Relaxed structures from a DFT study of CH3 adsorbed on Si-terminated NiSi2(111) precovered with 9.5 Cl per nm²

They can include metastable forms and reference structures, such as a clean host or a free molecule. Learned potentials proposed many of the starting structures, and made any amorphous part.

A slab (CCl11H3Ni36Si72), relaxed in rev-vdW-DF2 with the first 54 atoms held:
123
Lattice="11.5344 0 0 -5.7672 9.9891 0 0 0 27.5" pbc="T T F"
Si 0 2.22 6
Si 3.845 2.22 6
Si 7.69 2.22 6
Si -1.922 5.55 6
Si 1.922 5.55 6
Si 5.767 5.55 6
Si -3.845 8.879 6
Si 0 8.879 6
Si 3.845 8.879 6
Ni 1.922 1.11 6.785
Ni 5.767 1.11 6.785
Ni 9.612 1.11 6.785
Ni 0 4.44 6.785
Ni 3.845 4.44 6.785
Ni 7.69 4.44 6.785
Ni -1.922 7.769 6.785
Ni 1.922 7.769 6.785
Ni 5.767 7.769 6.785
Si 0 0 7.57
Si 3.845 0 7.57
Si 7.69 0 7.57
Si -1.922 3.33 7.57
Si 1.922 3.33 7.57
Si 5.767 3.33 7.57
Si -3.845 6.659 7.57
Si 0 6.659 7.57
Si 3.845 6.659 7.57
Si 1.922 1.11 9.139
Si 5.767 1.11 9.139
Si 9.612 1.11 9.139
Si 0 4.44 9.139
Si 3.845 4.44 9.139
Si 7.69 4.44 9.139
Si -1.922 7.769 9.139
Si 1.922 7.769 9.139
Si 5.767 7.769 9.139
Ni 0 0 9.924
Ni 3.845 0 9.924
Ni 7.69 0 9.924
Ni -1.922 3.33 9.924
Ni 1.922 3.33 9.924
Ni 5.767 3.33 9.924
Ni -3.845 6.659 9.924
Ni 0 6.659 9.924
Ni 3.845 6.659 9.924
Si 0 2.22 10.709
Si 3.845 2.22 10.709
Si 7.69 2.22 10.709
Si -1.922 5.55 10.709
Si 1.922 5.55 10.709
Si 5.767 5.55 10.709
Si -3.845 8.879 10.709
Si 0 8.879 10.709
Si 3.845 8.879 10.709
Si 0.025 0 12.286
Si -1.902 3.309 12.287
Si 1.935 3.349 12.271
Si 5.779 3.288 12.268
Si -3.822 6.628 12.303
Si 0.044 6.643 12.305
Si 3.906 6.638 12.264
Si -1.898 9.987 12.302
Si 1.963 9.97 12.286
Ni 0.02 2.226 13.047
Ni 3.821 2.227 13.029
Ni 7.712 2.187 13.033
Ni 5.803 5.479 13.035
Ni 2 5.57 13.036
Ni 3.898 8.856 13.03
Ni -1.883 5.505 13.072
Ni -3.844 8.874 13.061
Ni 0.054 8.882 13.07
Si -1.895 7.756 13.726
Si 9.641 1.088 13.821
Si 1.924 1.105 13.897
Si 5.751 1.144 13.867
Si 0.102 4.445 13.873
Si 7.729 4.391 13.887
Si 5.782 7.688 13.87
Si 1.98 7.775 13.902
Si 3.88 4.424 13.982
Si 7.713 2.21 15.442
Si 3.74 2.251 15.422
Si 5.852 5.362 15.426
Si 2.106 5.641 15.434
Si 3.909 8.805 15.431
Si 0.07 2.237 15.459
Si -1.775 5.482 15.513
Si -3.853 8.792 15.49
Si 0.034 8.942 15.501
Ni -1.867 7.739 15.937
Ni 9.663 1.072 16.052
Ni 5.692 1.199 16.125
Ni 0.23 4.479 16.133
Ni 5.791 7.578 16.13
Ni 1.888 0.963 16.178
Ni 7.889 4.403 16.166
Ni 1.916 7.883 16.189
Ni 3.906 4.418 16.391
Si -3.727 6.666 16.878
Si -0.008 6.681 16.888
Si 5.684 9.778 16.941
Si -1.87 9.891 16.881
Si 7.642 0.187 16.95
Si -1.648 3.281 16.971
Si 5.227 2.927 17.612
Si 1.963 4.014 17.608
Si 4.525 6.309 17.62
Cl 1.815 1.932 18.235
Cl 7.105 3.841 18.233
Cl 2.811 7.486 18.246
C -1.508 3.229 18.856
Cl -3.468 6.798 18.926
Cl -0.243 6.838 18.938
Cl -1.888 9.604 18.925
Cl 7.562 0.372 19.034
Cl 5.526 9.656 19.021
H -0.498 2.89 19.117
H 9.298 2.532 19.288
H -1.66 4.239 19.267
Cl 4.704 2.599 19.604
Cl 1.922 4.629 19.606
Cl 5.079 6.011 19.608

A slab (CCl11H3Ni36Si72), relaxed in rev-vdW-DF2 with the first 54 atoms held:
123
Lattice="11.5344 0 0 -5.7672 9.9891 0 0 0 27.5" pbc="T T F"
Si 0 2.22 6
Si 3.845 2.22 6
Si 7.69 2.22 6
Si -1.922 5.55 6
Si 1.922 5.55 6
Si 5.767 5.55 6
Si -3.845 8.879 6
Si 0 8.879 6
Si 3.845 8.879 6
Ni 1.922 1.11 6.785
Ni 5.767 1.11 6.785
Ni 9.612 1.11 6.785
Ni 0 4.44 6.785
Ni 3.845 4.44 6.785
Ni 7.69 4.44 6.785
Ni -1.922 7.769 6.785
Ni 1.922 7.769 6.785
Ni 5.767 7.769 6.785
Si 0 0 7.57
Si 3.845 0 7.57
Si 7.69 0 7.57
Si -1.922 3.33 7.57
Si 1.922 3.33 7.57
Si 5.767 3.33 7.57
Si -3.845 6.659 7.57
Si 0 6.659 7.57
Si 3.845 6.659 7.57
Si 1.922 1.11 9.139
Si 5.767 1.11 9.139
Si 9.612 1.11 9.139
Si 0 4.44 9.139
Si 3.845 4.44 9.139
Si 7.69 4.44 9.139
Si -1.922 7.769 9.139
Si 1.922 7.769 9.139
Si 5.767 7.769 9.139
Ni 0 0 9.924
Ni 3.845 0 9.924
Ni 7.69 0 9.924
Ni -1.922 3.33 9.924
Ni 1.922 3.33 9.924
Ni 5.767 3.33 9.924
Ni -3.845 6.659 9.924
Ni 0 6.659 9.924
Ni 3.845 6.659 9.924
Si 0 2.22 10.709
Si 3.845 2.22 10.709
Si 7.69 2.22 10.709
Si -1.922 5.55 10.709
Si 1.922 5.55 10.709
Si 5.767 5.55 10.709
Si -3.845 8.879 10.709
Si 0 8.879 10.709
Si 3.845 8.879 10.709
Si -1.902 3.31 12.288
Si 1.935 3.349 12.271
Si 5.777 3.286 12.269
Si -3.823 6.629 12.302
Si 0.043 6.647 12.307
Si 3.903 6.636 12.269
Si -5.745 9.986 12.28
Si -1.898 9.986 12.302
Si 1.962 9.968 12.287
Ni 0.02 2.219 13.029
Ni 3.821 2.225 13.034
Ni 7.712 2.186 13.026
Ni 5.805 5.476 13.037
Ni 1.993 5.571 13.046
Ni 3.897 8.855 13.028
Ni -1.884 5.512 13.076
Ni -3.846 8.874 13.059
Ni 0.051 8.883 13.078
Si -1.899 7.761 13.727
Si 9.642 1.088 13.834
Si 1.921 1.102 13.896
Si 5.752 1.144 13.87
Si 0.092 4.435 13.866
Si 7.734 4.387 13.895
Si 5.78 7.688 13.869
Si 1.978 7.778 13.905
Si 3.874 4.426 13.984
Si 0.073 2.219 15.43
Si 7.701 2.202 15.43
Si 3.732 2.25 15.427
Si 5.855 5.356 15.426
Si 3.912 8.803 15.426
Si -1.765 5.506 15.521
Si 2.081 5.648 15.453
Si -3.861 8.795 15.49
Si 0.034 8.933 15.521
Ni -1.875 7.753 15.94
Ni 9.659 1.07 16.07
Ni 5.687 1.2 16.128
Ni 0.21 4.453 16.122
Ni 5.795 7.573 16.129
Ni 1.877 0.964 16.181
Ni 7.902 4.391 16.177
Ni 1.919 7.889 16.189
Ni 3.899 4.419 16.385
Si -3.726 6.657 16.876
Si -0.012 6.678 16.937
Si -1.883 9.906 16.873
Si 7.64 0.197 16.969
Si -1.645 3.259 16.952
Si 5.674 9.771 16.964
Si 5.223 2.935 17.611
Si 1.948 4.001 17.59
Si 4.533 6.301 17.614
Cl 1.765 1.941 18.237
Cl 7.106 3.817 18.236
Cl 2.85 7.529 18.237
C -0.248 6.766 18.801
Cl -3.449 6.772 18.926
Cl -1.943 9.65 18.932
Cl 7.537 0.371 19.048
Cl -1.449 3.193 19.035
H -0.929 7.588 19.024
Cl 5.566 9.614 19.041
H -0.685 5.822 19.148
H 0.699 6.933 19.32
Cl 4.68 2.612 19.597
Cl 1.923 4.654 19.577
Cl 5.09 6.006 19.6

A slab (CCl11H3Ni36Si72), relaxed in rev-vdW-DF2 with the first 54 atoms held:
123
Lattice="11.5344 0 0 -5.7672 9.9891 0 0 0 27.5" pbc="T T F"
Si 0 2.22 6
Si 3.845 2.22 6
Si 7.69 2.22 6
Si -1.922 5.55 6
Si 1.922 5.55 6
Si 5.767 5.55 6
Si -3.845 8.879 6
Si 0 8.879 6
Si 3.845 8.879 6
Ni 1.922 1.11 6.785
Ni 5.767 1.11 6.785
Ni 9.612 1.11 6.785
Ni 0 4.44 6.785
Ni 3.845 4.44 6.785
Ni 7.69 4.44 6.785
Ni -1.922 7.769 6.785
Ni 1.922 7.769 6.785
Ni 5.767 7.769 6.785
Si 0 0 7.57
Si 3.845 0 7.57
Si 7.69 0 7.57
Si -1.922 3.33 7.57
Si 1.922 3.33 7.57
Si 5.767 3.33 7.57
Si -3.845 6.659 7.57
Si 0 6.659 7.57
Si 3.845 6.659 7.57
Si 1.922 1.11 9.139
Si 5.767 1.11 9.139
Si 9.612 1.11 9.139
Si 0 4.44 9.139
Si 3.845 4.44 9.139
Si 7.69 4.44 9.139
Si -1.922 7.769 9.139
Si 1.922 7.769 9.139
Si 5.767 7.769 9.139
Ni 0 0 9.924
Ni 3.845 0 9.924
Ni 7.69 0 9.924
Ni -1.922 3.33 9.924
Ni 1.922 3.33 9.924
Ni 5.767 3.33 9.924
Ni -3.845 6.659 9.924
Ni 0 6.659 9.924
Ni 3.845 6.659 9.924
Si 0 2.22 10.709
Si 3.845 2.22 10.709
Si 7.69 2.22 10.709
Si -1.922 5.55 10.709
Si 1.922 5.55 10.709
Si 5.767 5.55 10.709
Si -3.845 8.879 10.709
Si 0 8.879 10.709
Si 3.845 8.879 10.709
Si 0.025 0 12.284
Si -1.904 3.308 12.287
Si 1.937 3.347 12.269
Si 5.777 3.292 12.27
Si -3.826 6.63 12.304
Si 0.043 6.644 12.306
Si 3.904 6.64 12.27
Si -1.896 9.986 12.301
Si 1.963 9.97 12.285
Ni 0.023 2.224 13.035
Ni 3.823 2.224 13.033
Ni 7.707 2.187 13.027
Ni 5.801 5.481 13.049
Ni 1.997 5.567 13.035
Ni 3.898 8.861 13.031
Ni -1.889 5.507 13.066
Ni -3.841 8.875 13.059
Ni 0.054 8.883 13.072
Si -1.895 7.756 13.73
Si 9.64 1.094 13.837
Si 1.923 1.102 13.9
Si 5.75 1.143 13.875
Si 0.096 4.443 13.875
Si 7.728 4.389 13.901
Si 5.78 7.696 13.874
Si 1.981 7.775 13.903
Si 3.877 4.421 13.989
Si 0.077 2.231 15.438
Si 3.732 2.245 15.425
Si 7.696 2.202 15.431
Si 2.1 5.637 15.436
Si 3.906 8.811 15.438
Si 5.839 5.369 15.451
Si -1.789 5.499 15.503
Si -3.864 8.795 15.492
Si 0.029 8.939 15.507
Ni -1.878 7.746 15.943
Ni 9.659 1.086 16.071
Ni 5.684 1.191 16.136
Ni 0.207 4.478 16.134
Ni 5.79 7.58 16.135
Ni 1.878 0.962 16.186
Ni 7.889 4.395 16.185
Ni 1.913 7.882 16.189
Ni 3.903 4.412 16.392
Si -3.732 6.664 16.889
Si -0.016 6.684 16.893
Si -1.883 9.889 16.895
Si 7.644 0.185 16.969
Si -1.639 3.277 16.963
Si 5.669 9.777 16.966
Si 5.212 2.924 17.615
Si 1.944 4.019 17.609
Si 4.587 6.268 17.684
Cl 1.78 1.944 18.234
Cl 7.117 3.779 18.236
Cl 2.844 7.46 18.229
Cl -3.491 6.782 18.946
Cl -0.249 6.87 18.935
Cl -1.921 9.619 18.943
Cl 7.567 0.357 19.046
Cl -1.436 3.248 19.039
Cl 5.531 9.667 19.052
C 5.043 6.06 19.506
Cl 4.677 2.632 19.616
Cl 1.864 4.63 19.612
H 5.885 5.397 19.7
H 5.277 7.065 19.886
H 4.152 5.675 20.02

A slab (Cl11Ni36Si72), relaxed in rev-vdW-DF2 with the first 54 atoms held:
119
Lattice="11.5344 0 0 -5.7672 9.9891 0 0 0 27.5" pbc="T T F"
Si 0 2.22 6
Si 3.845 2.22 6
Si 7.69 2.22 6
Si -1.922 5.55 6
Si 1.922 5.55 6
Si 5.767 5.55 6
Si -3.845 8.879 6
Si 0 8.879 6
Si 3.845 8.879 6
Ni 1.922 1.11 6.785
Ni 5.767 1.11 6.785
Ni 9.612 1.11 6.785
Ni 0 4.44 6.785
Ni 3.845 4.44 6.785
Ni 7.69 4.44 6.785
Ni -1.922 7.769 6.785
Ni 1.922 7.769 6.785
Ni 5.767 7.769 6.785
Si 0 0 7.57
Si 3.845 0 7.57
Si 7.69 0 7.57
Si -1.922 3.33 7.57
Si 1.922 3.33 7.57
Si 5.767 3.33 7.57
Si -3.845 6.659 7.57
Si 0 6.659 7.57
Si 3.845 6.659 7.57
Si 1.922 1.11 9.139
Si 5.767 1.11 9.139
Si 9.612 1.11 9.139
Si 0 4.44 9.139
Si 3.845 4.44 9.139
Si 7.69 4.44 9.139
Si -1.922 7.769 9.139
Si 1.922 7.769 9.139
Si 5.767 7.769 9.139
Ni 0 0 9.924
Ni 3.845 0 9.924
Ni 7.69 0 9.924
Ni -1.922 3.33 9.924
Ni 1.922 3.33 9.924
Ni 5.767 3.33 9.924
Ni -3.845 6.659 9.924
Ni 0 6.659 9.924
Ni 3.845 6.659 9.924
Si 0 2.22 10.709
Si 3.845 2.22 10.709
Si 7.69 2.22 10.709
Si -1.922 5.55 10.709
Si 1.922 5.55 10.709
Si 5.767 5.55 10.709
Si -3.845 8.879 10.709
Si 0 8.879 10.709
Si 3.845 8.879 10.709
Si -1.898 3.306 12.276
Si 1.943 3.345 12.265
Si 5.779 3.287 12.269
Si -3.827 6.627 12.302
Si 0.043 6.644 12.302
Si 3.894 6.646 12.272
Si -5.742 9.987 12.278
Si -1.897 9.982 12.301
Si 1.961 9.973 12.281
Ni 0.027 2.223 13.035
Ni 3.826 2.217 13.038
Ni 7.718 2.187 13.036
Ni 5.791 5.481 13.032
Ni 3.893 8.872 13.045
Ni -1.885 5.503 13.064
Ni 1.99 5.563 13.054
Ni -3.843 8.872 13.065
Ni 0.051 8.882 13.072
Si -1.895 7.751 13.723
Si 1.923 1.103 13.906
Si 5.758 1.144 13.874
Si 9.648 1.098 13.864
Si 0.095 4.436 13.896
Si 7.72 4.395 13.877
Si 5.776 7.694 13.868
Si 1.977 7.775 13.907
Si 3.874 4.415 13.99
Si 0.082 2.225 15.414
Si 3.738 2.238 15.442
Si 7.712 2.221 15.422
Si 5.836 5.368 15.425
Si 3.896 8.81 15.445
Si -1.796 5.498 15.479
Si 2.087 5.626 15.459
Si -3.867 8.791 15.495
Si 0.028 8.946 15.504
Ni -1.875 7.75 15.934
Ni 9.657 1.082 16.122
Ni 5.704 1.2 16.133
Ni 5.776 7.581 16.125
Ni 1.879 0.954 16.192
Ni 7.867 4.42 16.152
Ni 0.19 4.465 16.189
Ni 1.904 7.877 16.193
Ni 3.907 4.402 16.401
Si -1.67 3.258 16.915
Si -3.741 6.666 16.872
Si -0.026 6.685 16.888
Si -1.874 9.899 16.889
Si 7.635 0.183 16.96
Si 5.679 9.767 16.968
Si 5.273 2.935 17.626
Si 1.959 3.988 17.624
Si 4.524 6.301 17.618
Cl 2.807 7.469 18.247
Cl 1.748 1.924 18.257
Cl 7.202 3.784 18.263
Cl -3.476 6.813 18.913
Cl -0.253 6.826 18.935
Cl -1.881 9.613 18.932
Cl 7.596 0.356 19.037
Cl 5.532 9.605 19.042
Cl 4.707 2.6 19.6
Cl 1.915 4.628 19.608
Cl 5.095 5.984 19.594
